| crystal | system | functional | remark | ⁷¹Ga quadrupolar coupling constant C_Q [MHz] |
|---|---|---|---|---|
| InGaZnO4 with an amorphous structure | Ga atom (bonded to 4 O; 3.12 Å from the defect) at interstitial H (charge -1; as a hydroxyl; nearest metals Zn at 2.3 Å, Ga at 2.3 Å, Ga at 2.5 Å, Ga at 2.6 Å and Zn at 2.9 Å) | LAK on r2SCAN geometries | such values missed their lab check; a learned potential made the glass; it may ionize in a larger cell; metals trap two of the electrons, and in HSE06 such forms are almost never as stable as charge +1; the sign means little, as η is near 1 | 8.8 |